Calculated properties

a-InGaZnO (In:Ga:Zn = 2:1:1), In atom (neighbours O at 2.08, 2.14, 2.23, 2.26 and 2.27 Å; nearest metal In at 3.06 Å; 2.57 Å from the defect) at an O vacancy with one H 2.3 Å away (charge 0; as H on metal; the missing O was bonded to 4 In; the metals nearest to the vacant site are In at 1.9 Å, In at 2.3 Å, In at 2.6 Å, In at 2.8 Å and In at 3.5 Å) by LAK on r2SCAN geometries (remark: not checked against measurements; a learned potential made the glass; the isotropic part lacks core polarization; this form is never the stable one in HSE06) -> isotropic hyperfine interaction with the indium-115 nucleus 170 MHz, smallest-magnitude eigenvalue of the In-115 hyperfine matrix 160 MHz, ¹¹⁵In hyperfine coupling tensor principal component (intermediate in magnitude) 161 MHz, ¹¹⁵In hyperfine coupling tensor principal component (largest in magnitude) 189 MHz
amorphous In-Ga-Zn oxide (In:Ga:Zn = 10:1:1), In atom (neighbours O at 2.02, 2.10, 2.11, 2.12 and 2.33 Å; nearest metal In at 3.09 Å; 4.46 Å from the defect) at an O vacancy (charge +1; the missing O was bonded to 3 In; nearest metals In at 2.2 Å, In at 2.3 Å, In at 2.8 Å, Zn at 3.6 Å and In at 3.7 Å) by HSE06 on r2SCAN geometries (remark: not checked against measurements; a learned potential made the glass; it may ionize in a larger cell; this method's Ga and In couplings were 30 to 70% too small in two measured radicals; the isotropic part lacks core polarization; this form is never the stable one in HSE06) -> isotropic hyperfine interaction with the indium-115 nucleus 82.1 MHz, smallest-magnitude eigenvalue of the In-115 hyperfine matrix 77.8 MHz, ¹¹⁵In hyperfine coupling tensor principal component (intermediate in magnitude) 78.2 MHz, ¹¹⁵In hyperfine coupling tensor principal component (largest in magnitude) 90.2 MHz
a-InGaZnO (In:Ga:Zn = 1:1:2), In atom (neighbours O at 2.06, 2.09, 2.11, 2.17 and 2.19 Å; nearest metal Ga at 3.17 Å; 4.07 Å from the defect) at an O vacancy with one H 4.0 Å away (charge 0; as H on metal; the missing O was bonded to 2 In and 2 Zn; the metals nearest to the vacant site are Ga at 1.8 Å, In at 2.0 Å, Zn at 2.1 Å, Zn at 2.8 Å and Zn at 3.3 Å) by HSE06 on r2SCAN geometries (remark: not checked against measurements; a learned potential made the glass; this method's Ga and In couplings were 30 to 70% too small in two measured radicals; the isotropic part lacks core polarization; this form is never the stable one in HSE06) -> isotropic hyperfine interaction with the indium-115 nucleus 52.1 MHz, smallest-magnitude eigenvalue of the In-115 hyperfine matrix 50.4 MHz, ¹¹⁵In hyperfine coupling tensor principal component (intermediate in magnitude) 50.5 MHz, ¹¹⁵In hyperfine coupling tensor principal component (largest in magnitude) 55.6 MHz
a-InGaZnO$_4$ cooled at a rate of 3 × 10¹² K/s, In atom (neighbours O at 2.09, 2.11, 2.13, 2.18 and 2.23 Å; nearest metal Zn at 2.97 Å; 2.16 Å from the defect) at an O vacancy with one H 2.5 Å away (charge 0; as H on metal; the missing O was bonded to 3 In; the metals nearest to the vacant site are In at 2.1 Å, In at 2.1 Å, In at 2.2 Å, Zn at 2.9 Å and Ga at 3.5 Å) by r²SCAN (remark: not checked against measurements; a learned potential made the glass; it may ionize in a larger cell; this method's Ga and In couplings were 30 to 70% too small in two measured radicals; the isotropic part lacks core polarization; this form is never the stable one in HSE06) -> isotropic hyperfine interaction with the indium-115 nucleus 947 MHz, smallest-magnitude eigenvalue of the In-115 hyperfine matrix 913 MHz, ¹¹⁵In hyperfine coupling tensor principal component (intermediate in magnitude) 916 MHz, ¹¹⁵In hyperfine coupling tensor principal component (largest in magnitude) 1013 MHz
a-InGaZnO (In:Ga:Zn = 2:1:3), In atom (neighbours O at 2.09, 2.12, 2.18, 2.19 and 2.31 Å; H at 2.06 Å; nearest metal Zn at 3.12 Å; 2.06 Å from the defect) at an O vacancy holding one H (charge 0; as H on metal; the missing O was bonded to 1 In and 2 Zn; nearest metals Zn at 1.9 Å, In at 2.2 Å, Zn at 2.2 Å, In at 2.8 Å and Zn at 3.1 Å) by r²SCAN (remark: not checked against measurements; a learned potential made the glass; it may ionize in a larger cell; this method's Ga and In couplings were 30 to 70% too small in two measured radicals; the isotropic part lacks core polarization; this form is never the stable one in HSE06) -> isotropic hyperfine interaction with the indium-115 nucleus 65.9 MHz, smallest-magnitude eigenvalue of the In-115 hyperfine matrix 58.8 MHz, ¹¹⁵In hyperfine coupling tensor principal component (intermediate in magnitude) 59.9 MHz, ¹¹⁵In hyperfine coupling tensor principal component (largest in magnitude) 78.9 MHz
a-In-Ga-O (cation ratio In:Ga = 1:2), In atom (neighbours O at 2.06, 2.10, 2.14, 2.18 and 2.28 Å; nearest metal Ga at 3.06 Å; 3.8 Å from the defect) at an O vacancy holding one H (charge 0; as H on metal; the missing O was bonded to 4 In; nearest metals In at 2.0 Å, In at 2.3 Å, In at 2.4 Å, Ga at 3.4 Å and Ga at 3.6 Å) by r²SCAN (remark: not checked against measurements; a learned potential made the glass; it may ionize in a larger cell; this method's Ga and In couplings were 30 to 70% too small in two measured radicals; the isotropic part lacks core polarization; this form is never the stable one in HSE06) -> isotropic hyperfine interaction with the indium-115 nucleus 365 MHz, smallest-magnitude eigenvalue of the In-115 hyperfine matrix 364 MHz, ¹¹⁵In hyperfine coupling tensor principal component (intermediate in magnitude) 364 MHz, ¹¹⁵In hyperfine coupling tensor principal component (largest in magnitude) 366 MHz
amorphous In-Ga-Zn oxide (In:Ga:Zn = 4:1:1), In atom (neighbours O at 2.08, 2.11, 2.11 and 2.24 Å; nearest metal Ga at 2.66 Å; 3.11 Å from the defect) at an O vacancy holding one H (charge 0; as H on metal; the missing O was bonded to 3 In; nearest metals In at 1.9 Å, In at 2.3 Å, In at 2.8 Å, In at 3.1 Å and Ga at 3.1 Å) by LAK on r2SCAN geometries (remark: not checked against measurements; a learned potential made the glass; the structure isn't a minimum in HSE06; the isotropic part lacks core polarization; this form is never the stable one in HSE06) -> isotropic hyperfine interaction with the indium-115 nucleus 1992 MHz, smallest-magnitude eigenvalue of the In-115 hyperfine matrix 1922 MHz, ¹¹⁵In hyperfine coupling tensor principal component (intermediate in magnitude) 1924 MHz, ¹¹⁵In hyperfine coupling tensor principal component (largest in magnitude) 2130 MHz
a-InGaZnO (In:Ga:Zn = 3:2:1), In atom (neighbours O at 2.03, 2.07, 2.14, 2.14 and 2.31 Å; nearest metal In at 3.02 Å; 2.53 Å from the defect) at an O vacancy with one H 3.1 Å away (charge 0; as H on metal; the missing O was bonded to 2 In and 2 Ga; the metals nearest to the vacant site are Zn at 2.2 Å, In at 2.2 Å, In at 2.3 Å, In at 2.5 Å and Ga at 3.6 Å) by LAK on r2SCAN geometries (remark: not checked against measurements; a learned potential made the glass; it may ionize in a larger cell; the isotropic part lacks core polarization; this form is never the stable one in HSE06) -> isotropic hyperfine interaction with the indium-115 nucleus 196 MHz, smallest-magnitude eigenvalue of the In-115 hyperfine matrix 193 MHz, ¹¹⁵In hyperfine coupling tensor principal component (intermediate in magnitude) 194 MHz, ¹¹⁵In hyperfine coupling tensor principal component (largest in magnitude) 200 MHz
a-In-Zn-O (cation ratio In:Zn = 5:1), In atom (neighbours O at 2.04, 2.11, 2.15, 2.19 and 2.55 Å; nearest metal In at 3.21 Å; 2.26 Å from the defect) at an O vacancy with one H 2.6 Å away (charge 0; as H on metal; the missing O was bonded to 3 In; the metals nearest to the vacant site are In at 2.0 Å, In at 2.1 Å, In at 2.3 Å, Zn at 3.3 Å and Zn at 3.3 Å) by LAK on r2SCAN geometries (remark: not checked against measurements; a learned potential made the glass; it may ionize in a larger cell; the isotropic part lacks core polarization; this form is never the stable one in HSE06) -> isotropic hyperfine interaction with the indium-115 nucleus 312 MHz, smallest-magnitude eigenvalue of the In-115 hyperfine matrix 300 MHz, ¹¹⁵In hyperfine coupling tensor principal component (intermediate in magnitude) 302 MHz, ¹¹⁵In hyperfine coupling tensor principal component (largest in magnitude) 334 MHz
a-InGaZnO (In:Ga:Zn = 5:1:6), In atom (neighbours O at 2.09, 2.18, 2.19 and 2.27 Å; nearest metal Zn at 3.03 Å; 1.96 Å from the defect) with the most spin in its sphere at an O vacancy with one H 3.5 Å away (charge 0; as H on metal; the missing O was bonded to 3 In; the metals nearest to the vacant site are In at 2.0 Å, In at 2.3 Å, In at 2.5 Å, In at 2.8 Å and Zn at 3.4 Å) by r²SCAN (remark: not checked against measurements; a learned potential made the glass; it may ionize in a larger cell; this method's Ga and In couplings were 30 to 70% too small in two measured radicals; the isotropic part lacks core polarization; this form is never the stable one in HSE06) -> isotropic hyperfine interaction with the indium-115 nucleus 2819 MHz, smallest-magnitude eigenvalue of the In-115 hyperfine matrix 2742 MHz, ¹¹⁵In hyperfine coupling tensor principal component (intermediate in magnitude) 2749 MHz, ¹¹⁵In hyperfine coupling tensor principal component (largest in magnitude) 2965 MHz
a-InGaZnO (In:Ga:Zn = 2:3:1), In atom (neighbours O at 2.05, 2.09, 2.11, 2.15 and 2.24 Å; nearest metal Ga at 2.95 Å; 2.57 Å from the defect) at an O vacancy with one H 3.0 Å away (charge 0; as H on metal; the missing O was bonded to 2 In, 1 Ga and 1 Zn; the metals nearest to the vacant site are In at 1.9 Å, In at 2.0 Å, In at 2.6 Å, In at 2.9 Å and In at 3.4 Å) by LAK on r2SCAN geometries (remark: not checked against measurements; a learned potential made the glass; the structure isn't a minimum in HSE06; the isotropic part lacks core polarization; this form is never the stable one in HSE06) -> isotropic hyperfine interaction with the indium-115 nucleus 11.2 MHz, smallest-magnitude eigenvalue of the In-115 hyperfine matrix 7.7 MHz, ¹¹⁵In hyperfine coupling tensor principal component (intermediate in magnitude) 10.8 MHz, ¹¹⁵In hyperfine coupling tensor principal component (largest in magnitude) 15.1 MHz
a-InGaZnO (In:Ga:Zn = 4:2:3), In atom (neighbours O at 2.13, 2.17, 2.17, 2.18 and 2.26 Å; H at 2.13 Å; nearest metal In at 2.92 Å; 2.03 Å from the defect) at an O vacancy holding one H (charge 0; as H on metal; the missing O was bonded to 3 In; nearest metals In at 2.0 Å, In at 2.0 Å, In at 2.3 Å, Zn at 2.8 Å and Zn at 3.0 Å) by LAK on r2SCAN geometries (remark: not checked against measurements; a learned potential made the glass; it may ionize in a larger cell; the isotropic part lacks core polarization; this form is never the stable one in HSE06) -> isotropic hyperfine interaction with the indium-115 nucleus 97.0 MHz, smallest-magnitude eigenvalue of the In-115 hyperfine matrix 83.0 MHz, ¹¹⁵In hyperfine coupling tensor principal component (intermediate in magnitude) 87.0 MHz, ¹¹⁵In hyperfine coupling tensor principal component (largest in magnitude) 120 MHz